Computed values

compound	space group	case	method	remark	surface energy per unit area [J m⁻²]
Hg2SSe(11-20) surface	P3m1	film 8.7 angstroms in thickness	PBE+D4	doubtful: it includes the strain energy of another functional's geometry	0.27
delta-NW(11-20) surface	P-6m2	film 5.7 angstroms in thickness	PBE	-	1.64
magnesium cadmium zinc oxide (Mg2CdZn3O6)	P31m	(10-10)-oriented surface, film 5.0 angstroms in thickness	PBEsol	-	1.21
Al2Ti intermetallic	Fm-3m	(111)-oriented surface, film 17.8 angstroms in thickness	PBEsol	-	1.39
SnP3	R-3m	(10-11) surface, 10.9 Å film	PBEsol	-	0.42
TiRh intermetallic	R-3m	(11-20)-oriented surface, film 5.9 angstroms in thickness	PBE	doubtful: it includes the strain energy of another functional's geometry	1.72
palladium antimonide (PdSb2)	Pa-3	(001)-oriented surface, film 12.9 angstroms in thickness	vdW-DF-C09	doubtful: it includes the strain energy of another functional's geometry	0.96
TiTaSi2	P-6m2	(11-20) surface, 7.3 Å film	PBE	doubtful: it includes the strain energy of another functional's geometry	2.00
BiSb	R3m	(11-20) surface, 11.1 Å film	PET-OMAD-S (machine-learned potential)	-	0.56
NaLaTe2	R-3m	(10-10) surface, 6.6 Å film	PBEsol	-	0.58
manganese iron oxide (MnFeO2)	I41/amd	(001)-oriented surface, film 8.9 angstroms in thickness	PET-OMat-S (machine-learned potential)	-	0.69
NiCuAl intermetallic	P3m1	(11-20)-oriented surface, film 6.7 angstroms in thickness	r2SCAN	doubtful: it includes the strain energy of another functional's geometry	1.78
FePd intermetallic	P63/mmc	(10-10)-oriented surface, film 6.9 angstroms in thickness	PET-OMat-S (machine-learned potential)	-	1.55
rammelsbergite (As2Ni)	-	(010)-oriented surface, film 5.8 angstroms in thickness	PBEsol	-	1.23
PtPd3Ni2Si3	Amm2	(010) surface, 5.3 Å film	LDA	doubtful: it includes the strain energy of another functional's geometry	2.47
Ga2Al3NP4	Cm	(010) surface, 5.6 Å film	SevenNet-0 (machine-learned potential)	-	0.72